ωB97M-V/C-PCM//B3LYP-D4 run on the aqueous cleavage of the Si-N bond of SiH(NH2)2-NHSiH3 (a cluster model of hydrogen-rich nitride or polysilazane) by HF with H3O⁺, 3 further explicit waters, etchant at 1 mol/L, its parts already together, associative path (remark: this method missed its lab check) finished: ΔG of the reactant complex vs. separated reactants (25 °C) = -36.0 kJ mol⁻¹, G_rel of the 1st TS (Si–F formation with 4-fold H transfer, 25 °C, separated reactants as reference) = -22.5 kJ mol⁻¹, Gibbs free energy of the first intermediate (adduct) relative to the separated reactants at 25 °C = -114.5 kJ mol⁻¹, relative free energy of TS2 at 25 °C (Si-O bond formation, separated reactants taken as zero) = -101.4 kJ mol⁻¹, Gibbs free energy of the second intermediate (adduct) relative to the separated reactants at 25 °C = -107.4 kJ mol⁻¹, Gibbs free energy of TS3 (3 H transfers) relative to the separated reactants at 25 °C = -81.0 kJ mol⁻¹
LC-ωPBE-D3(BJ)/SMD//B3LYP-D4 run on aqueous cleavage of the Si-Si bond of SiH-Si across the dimer of a nine-atom cage cut from Si(100) and capped with H (a cluster model of silicon) by F⁻, 3 further explicit waters, etchant at 1 mol/L, associative path (remark: this method missed its lab check) finished: ΔG of the reactant complex vs. separated reactants (25 °C) = 31.7 kJ mol⁻¹, ΔG‡(TS1) vs. separated reactants (Si–F formation, 25 °C) = 80.1 kJ mol⁻¹, Gibbs free energy of the first intermediate (adduct) relative to the separated reactants at 25 °C = 64.5 kJ mol⁻¹, relative free energy of the bond-cleaved second intermediate bearing a new group on its center (25 °C, sum of isolated reactants set to zero) = 82.9 kJ mol⁻¹, Gibbs free energy change ΔG from the free reactants to the 3rd intermediate (bond broken, central atom bearing a new group) at 25 °C = 96.4 kJ mol⁻¹, ΔG‡ of TS4 (H transfer) measured from the separated reactants at 25 °C = 101.3 kJ mol⁻¹